Simulation summary

formula  space group  method  density of states at the Fermi level [per eV per atom]
Cu2TiIn  #194  r2SCAN meta-GGA  0.40
Ba2Cu2As3  #63  r²SCAN+rVV10  0.23
Y3IrAg2  #65  r2SCAN meta-GGA  0.62
La2NiGe  #11  r2SCAN meta-GGA  0.77
TaCu  Pmmn  r2SCAN meta-GGA  0.43
FePd2Pt5  #139  r2SCAN meta-GGA  0.79
CuZn4Al  Fmmm  r2SCAN meta-GGA  0.22
FeRh4Ir  #47  r2SCAN meta-GGA  1.25
VCoNiAl  #216  r2SCAN meta-GGA  0.81
Mn5Al8  #217  r2SCAN meta-GGA  0.35
ErMnGe  #62  r2SCAN meta-GGA  0.77
VNiPt2  I4/mmm  r2SCAN meta-GGA  0.79
Pd8Ga2As  #12  r2SCAN meta-GGA  0.32
Cm2AuP2O  #12  r2SCAN meta-GGA  0.033
Cr3O5  #15  r²SCAN+U  0.14
Ca2MnPt3  #166  r2SCAN meta-GGA  0.42